DFT results

Fr2MnI2Cl4 (I4/mmm), +0.5% biaxial strain in the (001) plane | HSEsol | maximum local spin moment: 3.658 Bohr magnetons | strain-induced change in total energy: -37.43 meV atom⁻¹ | mean biaxial stress (tension positive): 0.120 GPa